Calculated properties

indium gallium oxide (amorphous, 2 In per 1 Ga), O atom (bonded to 1 In and 2 Ga; to 1 In and 3 Ga without the defect; 3.83 Å from the defect) at interstitial H (charge -1; as H on metal; nearest metals In at 1.9 Å, Ga at 2.4 Å, In at 2.6 Å, Ga at 2.9 Å and In at 3.0 Å) by r2SCAN meta-GGA (remark: not checked against measurements; a learned potential made the glass; usually not the lowest form at this charge; without the cell's charged background, about 0.2 eV higher per unit of positive charge; with the core hole its sign may differ) -> O 1s BE shift (initial state only) vs. mean O BE of the defect-free film -0.31 eV, O 1s binding energy shift without final-state effects, relative to the same atom in the absence of the defect -0.17 eV